First-principles data

transition-state theory with Eckart tunneling on PBE0-D3(BJ)//ωB97X-D3(BJ) predicts that the vapor-phase conversion of Co(CO)$_{2}$(NO) into CoH(SiHCl$_{2}$)(CO)$_{2}$(NO) via SiH$_{2}$Cl$_{2}$ oxidative addition (remark: the same calculation in ωB97M-V missed its lab check on rates; in ωB97M-V at 300 °C it's limited by the product's own Gibbs energy, so only an upper bound; spin-contaminated; part of the path wasn't followed, so the barrier may be higher; overstated, as the saddle lies below the reactants; may be far slower at low pressure; the bond is only partly broken in the product) has a log10 of the rate constant in cm³ molecule⁻¹ s⁻¹ (100 °C, high-pressure limit) of -9.6, a log10 of the rate constant in cm³ molecule⁻¹ s⁻¹ (200 °C, high-pressure limit) of -10.0, a log10 of the rate constant in cm³ molecule⁻¹ s⁻¹ (300 °C, high-pressure limit) of -10.9 and a log10 of the rate constant in cm³ molecule⁻¹ s⁻¹ (400 °C, high-pressure limit) of -11.6. harmonic transition-state theory on RPBE//rev-vdW-DF2 gives the reaction Ti(N(CH3)2)2Cl2* + Al(CH3)2Cl* → Ti(N(CH3)2)2Cl* + Al(CH3)2Cl2* on Al-terminated γ-TiAl(110) (remark: may include the slab's own magnetism; close to its periodic image, so may depend on the cell's size; further bonds break past the saddle) a log10 of the forward rate constant in s⁻¹ (200 °C, per site at unit coverages) of 1.3, a log10 of the forward rate constant in s⁻¹ (300 °C, per site at unit coverages) of 3.3, a log10 of the forward rate constant in s⁻¹ (400 °C, per site at unit coverages) of 4.7 and a log10 of the backward rate constant in s⁻¹ (300 °C, per site at unit coverages) of -1.2. RPBE//r²SCAN+rVV10 predicts that the reaction SiH2Cl* → SiH2* + Cl* (decomposition of an adsorbed fragment; the group's Cl moves to a surface Si atom that is three or more bonds from its site, and its Si atom bonds to a surface Ge atom that is two bonds from its site) at the two atoms of one dimer (Si-SiH2Cl and Si-Cl) on otherwise clean pseudomorphic Si$_{0.5}$Ge$_{0.5}$(001)-2×1 on Si (−2.0% in-plane strain) (slab model with a 2.36 nm² lateral cell) (remark: not checked against measurements; a state with two lone dangling bonds may have a lower, spin-polarized form; one random arrangement of the alloy; the reference surface relaxed to a lower form) has a reaction energy of 0.22 eV. DFT-PBEsol gives an extra H atom at an interstitial site in a stack of monoclinic HfO$_{2}$(010) between Pt(111) electrodes (at a depth of 3.8 Å into the electrode from interface 1, 9.4×10¹³ cm⁻²) (remark: one site in one model; only metastable here) a Bader charge of the H atom of 0.00 e. DFT-PBEsol gives a B interstitial defect in bixbyite In$_{2}$O$_{3}$ in Ia$\bar{3}$, cubic (in the lowest-energy configuration along its migration path) (remark: a rival form or path lies close; not checked against measurements) a lowest principal value of the elastic dipole (positive if it expands the crystal) (charge +3, Fermi level at the valence band top) of 14.3 eV, a middle principal value of the elastic dipole (positive if it expands the crystal) (charge +3, Fermi level at the valence band top) of 15.5 eV and a highest principal value of the elastic dipole (positive if it expands the crystal) (charge +3, Fermi level at the valence band top) of 19.6 eV. CCSD(T)//ωB97X-D3(BJ) predicts that gaseous FeOF2 (name: difluorooxoiron) (remark: not checked against measurements) has a vertical ionization energy of 11.97 eV, a vertical electron affinity of 3.05 eV, an adiabatic electron affinity of 3.70 eV and an anion vertical detachment energy of 4.25 eV. ωB97M-V//r²SCAN+rVV10 predicts that WCl6 adsorbed on bare α-Al2O3(0001) (coverage 0.73 per nm², reacted: split into WOCl5 (with O from the surface, on Al) and Cl (on Al), 1 W-Cl bond opened) (remark: not checked against measurements; other products may be lower) has a reactive adsorption energy from the gas (negative if exothermic) of -3.56 eV. r²SCAN+rVV10 predicts that the reaction Si-O + HCl → Si-Cl + H-O of one molecule with one Si-O bond in silicon oxycarbide (amorphous, 9 at% C, 0 at% H, model formula Si$_{42}$C$_{10}$O$_{64}$) (single site chosen for a low-energy transition state: bond length 1.65 Å, Si under attack with 3 O and 1 C neighbors, departing O with 2 Si neighbors and a bond angle of 92°) (remark: the glass is a bond-switching model; the highest of 2 saddles) has a zero-point correction to the transition-state energy (relative to the free gas and the empty glass) of -0.01 eV. LAK on r²SCAN geometries gives a Zn atom (neighbours O at 1.89, 1.90 and 1.92 Å; H at 1.64 and 1.96 Å; nearest metal Zn at 2.90 Å; 1.64 Å from the defect) at an O vacancy holding two H (charge +1; as two H on metals; the missing O was bonded to 2 Ga and 2 Zn; nearest metals Ga at 2.0 Å, Zn at 2.0 Å, Zn at 2.3 Å, Ga at 2.4 Å and Ga at 3.3 Å) in amorphous Ga-Zn-O with Ga:Zn = 5:1 (remark: a learned potential made the glass; the isotropic part lacks core polarization; this form is never the stable one in HSE06) an isotropic ⁶⁷Zn hyperfine coupling of -81.0 MHz, a principal ⁶⁷Zn hyperfine value (smallest in size) of -58.0 MHz, a principal ⁶⁷Zn hyperfine value (middle in size) of -76.0 MHz and a principal ⁶⁷Zn hyperfine value (largest in size) of -107 MHz. ωB97M-V//ωB97X-D3(BJ) predicts that the gas-phase dissociation Ru(EtCp)Me⁺ → RuMe⁺ + EtCp (remark: not checked against measurements; a ground state's spin is unsure) has a dissociation energy at 0 K of 4.65 eV. ωB97M-V//ωB97X-D3(BJ) gives gaseous CH2FCHF2 (name: 1,1,2-trifluoroethane) (remark: not checked against measurements; spin-contaminated; the ion is at best metastable) an anion vertical detachment energy (the anion is in loosely held pieces) of 3.91 eV. PBEsol ΔSCF on r²SCAN+rVV10 geometries gives a C atom (bonded to 3 C and Ru) of intact adsorbed Ru(EtCp)2 on bare RuAl(110) surface (coverage 1.00 × 10¹⁴ cm⁻²) (remark: not checked against measurements; partly dissociated, with a bond stretched by over 18%; at best metastable, as a reacted form is lower) a core-level C 1s binding-energy shift (relative to C bonded to 3 C and Ru in gaseous Ru(EtCp)2, after adding the adsorbate-free surface's work function) of -0.57 eV.